DFT results

Calculations on MgZrAuAg (space group F-43m, cubic) with optB86b-vdW yield a computed bandgap energy of 0.00 eV. With HISS, we obtain for L12 TiPd3 (+0.75% biaxial strain parallel to (111)) a computed bandgap energy of 0.00 eV. With DFT (r2SCAN), we obtain for Bi2RuAlO6 (space group R-3, rhombohedral) a computed bandgap energy of 0.00 eV. Calculations on Sr4AsBiO (space group I4mm, tetragonal) with DFT-LDA yield a computed bandgap energy of 1.04 eV.